First-principles data

- US2O9 in P-1, no. 2, P incorporated on the O sublattice (P(O)) (site 1 of 9), 1 in every 18 substituted: N12 (remark: doubtful: it includes the strain energy of another functional's geometry) substitution energy E_sub 5.2 eV
- TiGaAl in I41/amd, no. 141, Zr incorporated on the Ti sublattice (Zr(Ti)), 1 in every 8 substituted: DFT-r2SCAN substitution energy E_sub -0.1 eV
- 1T-PdSe2 in P-3m1, Pt substituting for Pd, 1 in 9: DFT-PBEsol (remark: doubtful: it includes the strain energy of another functional's geometry) substitution energy E_sub -0.2 eV
- LaAg8Te6 in R-3, no. 148, Sb incorporated on the Ag sublattice (Sb(Ag)) (7-fold site), 1 in every 16 substituted: DFT-PBEsol substitution energy E_sub 0.5 eV
- PdCu4Sb in F-43m, no. 216, Co incorporated on the Cu sublattice (Co(Cu)), 1 in every 16 substituted: DFT-r2SCAN substitution energy E_sub 0.6 eV
- Sn3Ge2 in C2, no. 5, In incorporated on the Sn sublattice (In(Sn)) (site 1 of 6), 1 in every 18 substituted: DFT-HSE06 substitution energy E_sub 0.4 eV
- wolframite-type NiMoO4 in P2/c, Ti substituting for Mo, 1 in 8: SOGGA (remark: not the ground state; doubtful: it includes the strain energy of another functional's geometry) substitution energy E_sub -1.2 eV
- Hg3Zn4Te7 in Cm, no. 8, Cd incorporated on the Zn sublattice (Cd(Zn)) (site 4 of 4), 1 in every 12 substituted: r²SCAN+D4 substitution energy E_sub 0.0 eV
- TiMo2Se6 in P3m1, Sb substituting for Se (site 6 of 6), 1 in 24: mBEEF (remark: doubtful: it includes the strain energy of another functional's geometry) substitution energy E_sub 2.0 eV
- C11b Ti2Pd, Al incorporated on the Ti sublattice (Al(Ti)), 1 in every 18 substituted: PET-MAD-S 1.6 (machine-learned potential) substitution energy E_sub -0.3 eV
- B2 TiRu in Pm-3m, In substituting for Ti, 1 in 16: r²SCAN+rVV10 (remark: doubtful: it includes the strain energy of another functional's geometry) substitution energy E_sub 1.3 eV
- AlB2As3 in I-4m2, no. 119, Cd incorporated on the Al sublattice (Cd(Al)), 1 in every 9 substituted: MS0 (remark: doubtful: it includes the strain energy of another functional's geometry) substitution energy E_sub 1.7 eV
- B2 NiAl, Nb incorporated on the Ni sublattice (Nb(Ni)), 1 in every 16 substituted: vdW-DF-cx (remark: doubtful: it includes the strain energy of another functional's geometry) substitution energy E_sub 2.3 eV
- La2RuPt3P4 in P-4m2, no. 115, Sc incorporated on the La sublattice (Sc(La)), 1 in every 8 substituted: DFT-PBEsol substitution energy E_sub 1.4 eV
- α-PbO2, Pt incorporated on the Pb sublattice (Pt(Pb)), 1 in every 8 substituted: DFT-PBEsol substitution energy E_sub 1.0 eV
- MgSnPAs in I212121, no. 24, In incorporated on the Sn sublattice (In(Sn)), 1 in every 8 substituted: DFT-PBEsol substitution energy E_sub 0.6 eV
- Si5C in Cm, Al substituting for Si (site 3 of 10), 1 in 30: DFT-PBEsol substitution energy E_sub 0.0 eV
- 211 MAX phase Nb2AlC, Mn incorporated on the Al sublattice (Mn(Al)), 1 in every 8 substituted: DFT-PBEsol substitution energy E_sub 1.8 eV
- Ti2GeO6 in P42/mnm, no. 136, Hf incorporated on the Ti sublattice (Hf(Ti)), 1 in every 8 substituted: DFT-r2SCAN substitution energy E_sub -1.0 eV
- Ge5Si in R32, no. 155, Sn incorporated on the Si sublattice (Sn(Si)), 1 in every 8 substituted: r²SCAN+SOC (remark: doubtful: it includes the strain energy of another functional's geometry) substitution energy E_sub 0.3 eV
- GeSi7 in P1, no. 1, P incorporated on the Si sublattice (P(Si)) (site 6 of 14), 1 in every 28 substituted: DFT-r2SCAN substitution energy E_sub 0.3 eV
- PbBiO2F in P21/m, no. 11, Li incorporated on the Pb sublattice (Li(Pb)), 1 in every 6 substituted: DFT-HSE06 (remark: doubtful: it includes the strain energy of another functional's geometry) substitution energy E_sub 0.3 eV
- A15 Mo3Pt in Pm-3n, no. 223, Nb incorporated on the Mo sublattice (Nb(Mo)), 1 in every 24 substituted: DFT-HSE06 (remark: doubtful: it includes the strain energy of another functional's geometry) substitution energy E_sub -0.8 eV
- CdHg6Te7 in Cm, no. 8, I incorporated on the Te sublattice (I(Te)) (site 2 of 7), 1 in every 21 substituted: optB88-vdW (remark: doubtful: it includes the strain energy of another functional's geometry) substitution energy E_sub -0.4 eV